Computed values

Calculations on Ca<sub>3</sub>Ni<sub>2</sub>Al<sub>7</sub> (space group R-3m) with PBE yield a formation enthalpy of -0.41 eV atom⁻¹.